Calculated properties

Hf9ZnSn2 (P4/mmm) / r²SCAN / atomic volume: 20.9 Å3/atom
Fm-3m NdSb(100) on P63mc ZnO(10-10) / r²SCAN+rVV10 (remark: this method failed a lab check: work of separation) / ideal work of separation: 1.12 J m⁻²
LaMg<sub>3</sub>(110) [Fm-3m] deposited on MgF<sub>2</sub>(110) [P4<sub>2</sub>/mnm] / r²SCAN+rVV10 / shortest film–substrate distance: 2.06 Å / interface dipole: -0.180 eV
P63/mmc Ti(0001) on F-43m AlSb(111)A, fit 2 / r²SCAN+rVV10 / shortest film–substrate distance: 2.67 Å / interface dipole: 0.649 eV